First-principles data

With r²SCAN+D3(BJ), we obtain for a neutral vacancy on the N sublattice (VN) (site 2 of 2) in YSc2Ga3N6 (space group C2/m, No. 12) (36-atom simulation cell, with respect to the elemental phases) a defect formation energy of 3.85 eV.
With GGA-PBEsol, we obtain for a neutral vacancy on the Ag sublattice (VAg) (site 2 of 2) in Ag2CuInS4 (space group I-4, No. 82) (32-atom simulation cell, with respect to the elemental phases) a defect formation energy of 1.48 eV.
With GGA-PBEsol, we obtain for a neutral vacancy on the Ge sublattice (VGe) (5-fold site) in BaMg4Ge3 (space group P4/mmm, No. 123) (32-atom simulation cell, with respect to the elemental phases) a defect formation energy of 1.84 eV.
Calculations on a neutral Si-on-Ir antisite (site 1 of 3) in Ca2TaIr4Si3 (space group P-4m2) (30-atom cell, from the pure elements) with vdW-DF-cx (remark: doubtful: it includes the strain energy of another functional's geometry) yield a defect formation energy of 1.82 eV.
Calculations on a neutral Cu vacancy (site 3 of 5) in AgCu9 (space group Pmmm) (40-atom cell, Cu-rich) with r²SCAN yield a defect formation energy of 0.77 eV.
Calculations on a neutral Pd vacancy (site 2 of 3) in Pd5CuSn2 (space group Pbam) (32-atom cell, from the pure elements) with MACE-MPA-0 (machine-learned potential) yield a defect formation energy of 1.17 eV.
With SevenNet-0 (machine-learned potential), we obtain for a neutral vacancy on the Si sublattice (VSi) (site 1 of 3) in Hf3Co2Ni4Si6 (space group C2/m, No. 12) (45-atom simulation cell, with respect to the elemental phases) a defect formation energy of 2.32 eV.
With PBEsol+D3(BJ), we obtain for a neutral P-on-As antisite in InGaPAs (space group P-4m2) (32-atom cell, from the pure elements) (remark: doubtful: it includes the strain energy of another functional's geometry) a defect formation energy of -0.04 eV.
Calculations on a neutral vacancy on the Hg sublattice (VHg) (site 1 of 4) in Hg7STe6 (space group I-4m2, No. 119) (28-atom simulation cell, with respect to the elemental phases) with SevenNet-l3i5+D3(BJ) (machine-learned potential) yield a defect formation energy of 0.77 eV.
Calculations on a neutral Os-on-Sb antisite in NbOsSb (space group F-43m) (24-atom cell, from the pure elements) with GGA-PBEsol yield a defect formation energy of 3.61 eV.
With TM, we obtain for neutral interstitial H (H(i)) in UCu2P2O10 (space group C2/m, No. 12) (30-atom simulation cell, with respect to the elemental phases) (remark: doubtful: it includes the strain energy of another functional's geometry) a defect formation energy of -0.37 eV.
Calculations on a neutral vacancy on the Sb sublattice (VSb) in Au4InBiSb2 (space group I4/mmm, No. 139) (32-atom simulation cell, with respect to the elemental phases) with mBEEF (remark: doubtful: it includes the strain energy of another functional's geometry) yield a defect formation energy of 1.60 eV.
Calculations on neutral interstitial W (W(i)) in Ta2NbWC2 (space group P3m1, No. 156) (24-atom simulation cell, with respect to the elemental phases) with rMS-RPBEl (remark: doubtful: it includes the strain energy of another functional's geometry) yield a defect formation energy of 8.52 eV.
Calculations on a neutral Ta antisite on the Mo site (TaMo) (site 1 of 5) in Ta3Mo5 (space group R3m, No. 160) (in the tantalum-rich limit, using a cell of 32 atoms) with SG4 yield a defect formation energy of -0.52 eV.
With r²SCAN, we obtain for neutral interstitial O (O(i)) in ordered In0.6Ga0.4Sb (space group Cm, No. 8) (30-atom simulation cell, with respect to the elemental phases) a defect formation energy of -1.52 eV.
Calculations on a neutral vacancy on the Ru sublattice (VRu) (site 3 of 3) in Ru5CoAl6 (space group P4/mmm, No. 123) (24-atom simulation cell, with respect to the elemental phases) with MS0 (remark: doubtful: it includes the strain energy of another functional's geometry) yield a defect formation energy of 1.71 eV.